Simulation summary

At the PBEsol level, PrNiGe$_2$ [Cmcm] shows a spin polarisation near the Fermi level of 83.75 % and a largest spin moment on one atom of 1.873 μB.
According to HSE06, a neutral Y vacancy in LaYBi [P4/nmm] (24-atom cell, from the pure elements) (remark: doubtful: it includes the strain energy of another functional's geometry) has a formation energy of 0.68 eV.